crystal	space group	system	method	remark	result
Rh	Fm-3m	-	GGA-PBE	-	mean density of states in a window of roughly ±0.4 eV centred on EF 1.450 states/eV per atom
Ge3Bi2Te6	Cm	neutral Ge vacancy (site 2 of 3), 33-atom cell, from the pure elements	rVV10	-	defect formation enthalpy ΔHf 0.89 eV
GaP	-	(110) film, about 10 Å thick	PBE0@PBE	-	ionization potential (IP) 6.09 eV
β-LiAsSe2	-	(010) face, 13.5 Å film	revPBE+D3(BJ)	doubtful: it includes the strain energy of another functional's geometry	surface formation energy 0.52 J/m2
InGa5Se4S2	Cm	sheet, 1 layer	r²SCAN+D3(BJ)	doubtful	ionization potential (IP) 6.23 eV
scheelite-type SrMoO4	-	(001) face, 12.2 Å film	GGA-PBE	-	ionization potential (IP) 7.17 eV
CaSO4	F-43m	(110) face, 12.0 Å film	PBE+D4	-	ionization potential (IP) 7.31 eV
Zr2VCoH6	Amm2	-	r²SCAN	-	mean density of states in a window of roughly ±0.2 eV centred on EF 0.295 states/eV per atom; spin polarisation near the Fermi level -29.39 %; largest local magnetic moment (spin contribution) 0.979 Bohr magnetons
InAlO3	R3c	-	r²SCAN	-	hole eff. mass (directional harmonic avg.) 2.757 m₀; isotropic shear modulus μ (Hill approximation) 108.3 GPa; modulus of elasticity (Hill average) 273.3 GPa; elastic tensor component C11 399.6 GPa; elastic tensor component C12 163.8 GPa; elastic tensor component C13 93.63 GPa
Ta2O5	Pmmn	N_O defect (site 3 of 3), 10% N	GGA-PBEsol	doubtful: the moment doesn't fit the electron count, so bands are partly filled on this k-mesh	total magnetization of the cell 0.714 Bohr magnetons; largest local magnetic moment (spin contribution) 0.361 Bohr magnetons
CdZnO2	Pmn21	In substituting for Cd, 25% In	GGA-PBEsol	-	unit-cell parameter a 3.406 Å; unit-cell edge length b 6.068 Å; lattice parameter c 5.281 Å; avg. dopant–NN distance (4 neighbors) 2.119 Å; volume change per atom -0.148 %
rock-salt TaC	-	(001) face, 4.4 Å film	GGA-PBEsol	-	mean density of states in a window of roughly ±0.2 eV centred on EF 0.365 states/eV per atom